First-principles data

formula & case & theory & remark & O 1s binding energy shift without final-state effects, relative to the O average in the defect-free film [eV] & initial-state O 1s core-level shift (CLS) from the same atom's binding energy in the pristine structure [eV] \\
\hline
amorphous In-Ga-Zn oxide (In:Ga:Zn = 1:2:1) & O atom (bonded to 2 Ga and 1 Zn; 2.40 Å from the defect) at an O vacancy holding one H (charge -1; as H on metal; the missing O was bonded to 1 In and 2 Ga; nearest metals In at 1.6 Å, Ga at 1.7 Å, Ga at 2.0 Å, Zn at 3.4 Å and In at 3.8 Å) & DFT (r2SCAN) & not checked against measurements; a learned potential made the glass; metals trap two of the electrons, and in HSE06 such forms are almost never as stable as charge +1; without the cell's charged background, about 0.2 eV higher per unit of positive charge; with the core hole its sign may differ & -0.36 & -0.14 \\
In$_2$O$_3$ with an amorphous structure & O atom (bonded to 4 In; to 3 In without the defect; 2.47 Å from the defect) at interstitial H (charge -1; as H on metal; nearest metals In at 1.9 Å, In at 1.9 Å, In at 2.6 Å, In at 2.6 Å and In at 3.8 Å) & DFT (r2SCAN) & not checked against measurements; a learned potential made the glass; usually not the lowest form at this charge; without the cell's charged background, about 0.2 eV higher per unit of positive charge; with the core hole its sign may differ & -0.38 & -0.13 \\
amorphous oxide with a metal composition of In:Ga:Zn = 3:1:2 & O atom (bonded to 2 In, 1 Ga and 1 Zn; 2.66 Å from the defect) at interstitial H (charge +1; as a hydroxyl; nearest metals Ga at 2.4 Å, In at 2.6 Å, In at 2.6 Å, Zn at 2.7 Å and In at 2.8 Å) & DFT (r2SCAN) & not checked against measurements; a learned potential made the glass; without the cell's charged background, about 0.2 eV higher per unit of positive charge; with the core hole its sign may differ & 0.18 & 0.00 \\
amorphous oxide with a metal composition of In:Ga:Zn = 2:3:1 & O atom (bonded to 2 In, 1 Ga and 1 Zn; 3.63 Å from the defect) at interstitial H (charge -1; as a hydroxyl; nearest metals Ga at 2.5 Å, Ga at 2.6 Å, Ga at 2.6 Å, In at 2.9 Å and In at 2.9 Å) & DFT (r2SCAN) & not checked against measurements; a learned potential made the glass; it may ionize in a larger cell; metals trap two of the electrons, and in HSE06 such forms are almost never as stable as charge +1; without the cell's charged background, about 0.2 eV higher per unit of positive charge; with the core hole its sign may differ & 0.07 & -0.07 \\